DFT results

pristine RuAl (110) facet, C atom (bonded to 3 H and Al, and to Ru of the surface) of intact adsorbed AlMe2(OiPr), surface concentration Γ = 1.00 nm⁻² | r2SCAN+rVV10 (remark: at best metastable, as a reacted form is lower) | shortest bond length C-H: 1.09 Å | longest bond length C-H: 1.11 Å | bond length C-Al: 2.20 Å | bond length C-Ru (to the surface): 2.29 Å | height above the adsorbate-free surface's top heavy atom: 2.4 Å
WH⁻ + F dissociation channel of electron attachment to an isolated WHF molecule | B2GP-PLYP-D3(BJ)//ωB97X-D3(BJ) (remark: not checked against measurements; spin-contaminated) | thermochemical threshold energy at 0 K: 4.85 eV
production of NH2⁻ plus Nb(NH2) by dissociative attachment of a free electron to vapor-phase Nb(NH2)2 | PBE0-D3(BJ)//ωB97X-D3(BJ) (remark: not checked against measurements) | thermochemical threshold energy at 0 K: 3.33 eV
interface between fcc Ir(111) and B20-type CoSi(001), bottom layer named first, 15:5 surface-cell coincidence, residual strain ≤ 1%, close-packed rows at 3° to those of the preceding crystal | PBEsol + Landauer transport (remark: the same calculation in r2SCAN missed its lab check on sharp joins of pure metals; an idealized interface; sensitive to the cell, as the crystal has few channels; its magnetic state is unsure) | specific resistance of one spin channel alone (spin up): 33.5 fΩ m² | specific resistance of one spin channel alone (spin down): 33.5 fΩ m²
Si(100)-(2×1), with one H on each dimer atom, reaction Si-H* + HfCp(NMe2)3 → Si-NMe2* + HfH(C5H5)(NMe2)2 (ligand's swap with surface hydrogen), 1.18 nm² cell | r2SCAN+rVV10 (remark: not checked against measurements; a lower path may exist) | activation barrier (from the adsorbed state): 1.24 eV | transition-state energy (relative to the separated reactants): 0.57 eV | reverse barrier (from the adsorbed products): 0.82 eV | overall barrier (largest rise from any state to a later one, desorption included): 1.24 eV
Si–Si bond-breaking reaction between liquid water and an edge SiH2-Si unit of the H-saturated Si10 cage representing a silicon (100) facet, extra explicit H2O: 3, medium: pure water, path: associative, not the lowest found | ωB97M-V/SMD//B3LYP-D4 (remark: this method missed its lab check; rough, as a constrained structure stands in for a saddle) | Gibbs energy barrier at 25 °C (largest rise from the reactants or any minimum reached first): 125.0 kJ/mol
amorphous HfO2 with 6.7 OH/nm² after adsorption of 6.7 HCl/nm², surface unit cell of 1.20 nm² | r2SCAN+rVV10 (remark: a rebuilt layer, which a real surface needn't reach; one patch of a glass that a learned potential made) | mean Bader charge before the modification (lifted surface Hf bonded to 3 Cl of the added atoms): 2.74 e | mean Bader charge after the modification (lifted surface Hf bonded to 3 Cl of the added atoms): 2.63 e | mean length of the intact back bonds to O before the modification (lifted surface Hf bonded to 3 Cl of the added atoms): 2.046 Å | mean length of the intact back bonds to O after the modification (lifted surface Hf bonded to 3 Cl of the added atoms): 2.070 Å
bare Mo(110), p-toluidine adsorbed, 1.12 nm² cell, gas at 10 Pa | transition-state theory on optB88-vdW//r2SCAN+rVV10 (remark: not checked against measurements) | log10 of the equilibrium fractional coverage by the intact molecule, ignoring reactions (250 °C): 0.0
chlorine at the Σ5 [001](210) symmetrical tilt grain boundary in fcc iridium, solute coverage of 1.21 nm⁻² | r²SCAN (remark: this method missed its lab check) | segregation energy from its most stable site in bulk Ir (negative if bound) (most stable site): -2.00 eV
bare bixbyite In2O3(111), reaction InCl3(DME)* + 3 H* (on O) → In vacancy holding 3 H + InCl3(DME)(g) (DME = 1,2-dimethoxyethane) at a top In atom (originally bonded to 5 O), 1.78 nm² cell | HSE06-D3(BJ)//r2SCAN+rVV10 (remark: not checked against measurements; a state may be metastable; the last uptake includes an O atom's return to its site) | desorption energy of the etch product: 3.13 eV
InP(001)-2×2 with co-adsorbed H on surrounding sites, reaction CH3* → CH3(g) (desorption of a radical) at a surface P atom, one H on each dimer, a neighbouring P bears H, 1.39 nm² cell | r2SCAN+rVV10 (remark: not checked against measurements) | desorption energy: 2.96 eV
NbP (I4_1md, no. 109), freestanding NW (wire axis ∥ [110], D = 0.78 nm), 14-atom Nb7P7 repeat unit, axial transport at 300 K | RPBE on rescaled r2SCAN geometries (remark: not checked against measurements) | ballistic conductance (Fermi level shifted by -0.2 eV): 5.09 G₀ | ballistic conductance (Fermi level shifted by -0.1 eV): 3.86 G₀ | ballistic conductance (Fermi level shifted by +0.1 eV): 3.79 G₀ | ballistic conductance (Fermi level shifted by +0.2 eV): 3.23 G₀
α-quartz SiO2 (P3221), Au on Si's site, charge -2, spin 1/2, about C1 symmetry, nucleus: O with 1 Si at 1.55 Å and 1 Au at 2.38 Å, 2.38 Å from the atom with the most spin | DD-PBE0 on HSE06 geometries | isotropic ¹⁷O hyperfine coupling a: -31.0 MHz | axial ¹⁷O hyperfine coupling b (A∥ = a + 2b): -8.05 MHz | quadrupole coupling eQVzz/h of ¹⁷O: -2.78 MHz | net spin on the atom (in its Voronoi cell): 0.045 electrons
AlH(CH3)2* on Al/Rh-terminated RhAl(110) | rev-vdW-DF2 (remark: a bond is so stretched that an adsorbate may be little more than its pieces) | zero-point energy change on adsorption: 0.01 eV | net Bader charge on the adsorbate: 0.34 e | work function change on adsorption (one adsorbate per 1.01 nm²): -0.01 eV | highest harmonic wavenumber of the adsorbate: 2985 cm-1
Ti in place of one Ru atom 0.8 Å below the stepped Ru(10-15) surface | r2SCAN+rVV10 on rescaled rev-vdW-DF2 geometries (remark: the same calculation in rev-vdW-DF2 missed its lab check on pure metals) | substitution energy (Ti taken from solid Ti, Ru returned to solid Ru): -1.74 eV | segregation energy (from the like site 3.9 Å deep, negative if this site is favored): -0.44 eV
NO adsorbed at the a-Al2O3 surface with an F density of 7.2 per nm², undissociated, 0.90 molecules/nm² | r2SCAN+rVV10 (remark: one small patch, and a learned potential made the glass; the surface is metastable, as it has a lower form) | shortest bond from adsorbate N to surface Al: 2.22 Å | largest change in N-O bond length on adsorption: -0.008 Å